Simulation summary

compound; system; functional; remark; ²⁹Si Fermi contact term [MHz]; ²⁹Si anisotropic hyperfine parameter b (with A∥ = a + 2b) [MHz]
silicon-I; substitutional platinum adjacent to a fluorine interstitial defect, charge 0, spin 1/2, about Cs symmetry, nucleus: Si with 3 Si at 2.34 to 2.36 Å and 1 Pt at 2.35 Å, 2.35 Å from the atom with the most spin, mean of 2 alike; HSE06 hybrid DFT; "sensitive to the k-mesh; rough, as it's sensitive to the k-mesh; the isotropic part lacks core polarization"; -93.2; -17.4
zinc-blende silicon carbide; boron substitutional on carbon, 3C polytype, charge 0, spin 1/2, about C1 symmetry, nucleus: Si with 3 C at 1.87 to 1.88 Å and 1 B at 2.02 Å, 2.02 Å from the atom with the most spin; PBEsol on HSE06 geometries; the isotropic part lacks core polarization; -38.9; -18.4